Calculated properties

| crystal | case | method | remark | result |
|---|---|---|---|---|
| ruthenium (0001) bearing a complete H adlayer in the fcc positions | surface Ru atom (bonded to 4 H and 9 Ru; 0.1 Å above the adsorbate-free surface's top heavy atom) beside adsorbed atomic Br, θ = 0.99 nm⁻² | RPBE ΔSCF on r²SCAN+rVV10 geometries | a bond of the surface opens | binding energy E$_{b}$ of the ruthenium 3d5/2 level with respect to the Fermi energy after calibration to one experimental line 279.97 eV; Ru 3d5/2 core-level shift with respect to the substrate line -0.03 eV |
| clean RuAl(110) | surface Ru atom (bonded to 6 Al and 4 Ru, and to 2 Cl of the adsorbate; 0.2 Å above the adsorbate-free surface's top heavy atom) beside reacted GeCl4 (split into ClGe (on Ru) and 3 × Cl (on Al and Ru)), θ = 1.00 nm⁻² | r²SCAN ΔSCF on r²SCAN+rVV10 geometries | its lab check passed, but had no case like this; its calibration, in a metal, may not carry over; other products may be lower | binding energy E$_{b}$ of the ruthenium 3d5/2 level with respect to the Fermi energy after calibration to one experimental line 278.91 eV |